Calculations on S2SeZn3 (P3m1, trigonal) ((0001) plane strained biaxially by +4.5%) with PBE yield an electron effective mass of 0.13 m0. With PBE+D3(BJ), we obtain for ScAl2BN4 (Cm) (on the lattice of GaAl2BN4) (remark: doubtful) an electron effective mass of 1.21 m0. With PBE+D3(BJ), we obtain for S5SeSn3 (P3m1, trigonal) (uniaxially strained by +3% along [0001], zero transverse strain) an electron effective mass of 0.41 m0. Calculations on ordered Al0.5Ga0.5P0.75As0.25 (Pm, monoclinic) (at 2 GPa) with GLLB-SC yield an electron effective mass of 0.31 m0. With r2SCAN, we obtain for theta-Al2O3 an electron effective mass of 0.39 m0. With AM05, we obtain for 6H-SiC (P63mc) (remark: doubtful: the k-points may have missed a band edge, or a crossing of bands) an electron effective mass of 0.49 m0. Measurements on SiC (P63mc) find an electron mass of 0.61 m_e (6H). Calculations on MgS2Sn (P4mm, tetragonal) with rev-vdW-DF2 yield an electron effective mass of 0.36 m0. With PBEsol, we obtain for Li2CdSiSe4 (I-4) (+2.4% biaxial strain in the (001) plane, other dimensions held) an electron effective mass of 0.25 m0. Calculations on Al2O6SrTi (I-42m, tetragonal) with RPBE yield an electron effective mass of 1.50 m0. Calculations on Mo2NbReS8 (Imm2, orthorhombic) with GFN1-xTB (tight binding) (remark: doubtful) yield an electron effective mass of 3.61 m0. With PBE, we obtain for ordered Hf0.5Zr0.5GeO4 (I-4, tetragonal) an electron effective mass of 0.77 m0. Calculations on GeO8Ti3 (Cm, monoclinic) ((100) plane strained biaxially by +1.5%) with GFN1-xTB (tight binding) (remark: doubtful: it relaxed to a cell whose proportions differ from the given one's by over 8%) yield an electron effective mass of 1.74 m0. With PBEsol, we obtain for LuO4Ta (P-4m2, tetragonal) (at 4.5 GPa) (remark: doubtful) an electron effective mass of 0.64 m0. Calculations on AlBN4Sc2 (Pm, monoclinic) with MS2 yield an electron effective mass of 0.49 m0. Calculations on AlInO3 (P63/mmc, hexagonal) ((10-10) plane strained biaxially by +1%) with PBE yield an electron effective mass of 0.26 m0. With r2SCAN, we obtain for InN2Y (Cm, monoclinic) an electron effective mass of 0.20 m0. With AM05, we obtain for TaVO5 (P21/m) (+6.75% shear strain between [100] and [010]) (remark: doubtful) an electron effective mass of 3.73 m0. Calculations on ordered Hf0.5Zr0.5O2 (Pc, monoclinic) (-2.4% biaxial strain in (001), no Poisson relaxation) with PBE (remark: doubtful) yield an electron effective mass of 1.82 m0. With PBEsol, we obtain for fluorite CdF2 (uniaxially strained by -4.5% along [110], zero transverse strain) an electron effective mass of 0.37 m0. Experiment gives unstrained CdF2 (Fm-3m) an electron mass of 0.4 m_e. Calculations on a sheet of SnBiSbTe4 (+2% uniaxial strain in its plane, at right angles to a shortest lattice vector) with LDA yield an electron effective mass of 0.10 m0. With GFN1-xTB (tight binding), we obtain for W4S7Se (P3m1) (at 2 GPa) (remark: doubtful) an electron effective mass of 0.95 m0. With vdW-DF-cx, we obtain for ordered Sn0.5Ge0.5S2 (P-3m1, trigonal) (+3.38% shear deformation between [11-20] and [0001]) (remark: doubtful) an electron effective mass of 0.36 m0. Calculations on Ge2Lu2O5 (P-3m1, trigonal) with PBE yield an electron effective mass of 0.41 m0. Calculations on Al4O8Sn (C2/m, monoclinic) (+1.5% biaxial strain in (001), no Poisson relaxation) with PBEsol yield an electron effective mass of 0.39 m0. Calculations on Al2BN3 (P63mc) (at 12 GPa) with GLLB-SC yield an electron effective mass of 0.52 m0. With PBEsol, we obtain for Cd5PbSe5Te (Cm, monoclinic) an electron effective mass of 0.33 m0. With LDA, we obtain for ordered MnS0.5Se0.5 (C2/m, monoclinic) (+1.6% axial strain in the [001] direction) (remark: doubtful) an electron effective mass of 0.80 m0. With PBE+D3(BJ), we obtain for Li3PS4 (I-42m, tetragonal) an electron effective mass of 1.15 m0. With MS2, we obtain for CsCl-type BrCs an electron effective mass of 0.33 m0. Calculations on AgRb5Te3 (P-62m, hexagonal) (at 1 GPa) with GLLB-SC yield an electron effective mass of 0.36 m0. With PBE, we obtain for monoclinic HfO2 (+3% axial strain in the [010] direction) an electron effective mass of 1.14 m0. Calculations on GaN (R-3m, rhombohedral) with PBEsol yield an electron effective mass of 0.20 m0. When GaN (phase not stated) is measured, the electron mass is 0.2 m_e (weighted average over directions).